Computed values

With r2SCAN+rVV10, we obtain for the (10-10) surface of Ca5Nb4O15 (P-3m1) (remark: perhaps lowered by a distortion) a specific surface energy of 1.0 J/m^2.
With r2SCAN, we obtain for the (10-12) face of V2GeC MAX phase a specific surface energy of 2.1 J/m^2.
With r2SCAN+rVV10, we obtain for the (101) face of Hg2SnSe4 (I-4, #82) (remark: may be polar) a specific surface energy of 0.5 J/m^2.
With r2SCAN, we obtain for the (10-1) face of Cu8ScIn7Se8S8 (C2, #5) a specific surface energy of 0.8 J/m^2.
Calculations on the (011) face of Hf2AlSi2 (Immm, #71) with r2SCAN yield a specific surface energy of 1.5 J/m^2.
With r2SCAN, we obtain for the (1-10) face of Y15Ag16GaSe32 (P1, #1) (remark: perhaps lowered by a distortion) a specific surface energy of 0.5 J/m^2.
Calculations on the (11-22) surface of La5Si3 (P63/mcm) with LDA yield a specific surface energy of 0.9 J/m^2.
With r2SCAN, we obtain for the (121) face of La3Pd5Si (Imma, #74) a specific surface energy of 1.1 J/m^2.
Calculations on the (0001) face of Ti3GaC2 MAX phase with r2SCAN yield a specific surface energy of 2.2 J/m^2.
With PBEsol, we obtain for the (001) face of V3GaN (Cmcm, #63) a specific surface energy of 2.4 J/m^2.
Calculations on the (10-1) face of Sr2SiTe2Se2 (P21/m, #11) with r2SCAN yield a specific surface energy of 0.2 J/m^2.
With r2SCAN, we obtain for the (221) face of A15 Nb3Ir a specific surface energy of 2.9 J/m^2.